CdTe, substitutional Rh on the Cd site (Rh_Cd) | DD-RSH-CAM (remark: this charge state isn't settled) | closest rhodium–tellurium distance, charge state +1: 2.65 Å | displacement of Rh from the lattice site in charge state +1: 0.04 Å | closest rhodium–tellurium distance, charge state 0: 2.70 Å | displacement of Rh from the lattice site in charge state 0: 0.07 Å | closest rhodium–tellurium distance, charge state -1: 2.69 Å | displacement of Rh from the lattice site in charge state -1: 0.21 Å